Calculated properties

| compound | symmetry | method | transverse speed of sound in a polycrystal [km/s] | elastic Debye temperature [K] |
|---|---|---|---|---|
| Cl$_6$CsRbSn | F$\bar{4}$3m, no. 216 | GGA-PBEsol | 1.379 | 147.3 |
| ordered Sr$_{1.5}$Ca$_{2.5}$InBi | Fmm2, no. 42 | PET-OMat-S (machine-learned potential) | 1.710 | 170.7 |